Simulation summary

1. O-deficient orthorhombic Pca2_1 HfO$_2$ with uncompensated vacancies on 3.12% of the O sites, (111) film at 0% biaxial strain, Hf32O62 cell, uniform polarization reversal with oxygen crossing the cation planes, through Pbcm: DFT (LDA) (remark: the same calculation in r2SCAN+rVV10 missed its lab check; real films switch at far lower fields) E$_c$,int from the path's maximum slope, forward direction 17.0 MV/cm, intrinsic coercive field for backward switching, from the steepest slope of the energy path 17.0 MV/cm